DFT results

LAK on r2SCAN geometries predicts that an O atom (bonded to 2 In and 1 Zn at 1.88 to 2.09 Å) in a-InGaZnO$_4$ cooled at a rate of 3 × 10¹² K/s (quenched, defect-free, sample ID 8) (remark: such values missed their lab check; a learned potential made the glass) has a ¹⁷O C_Q of 4.62 MHz.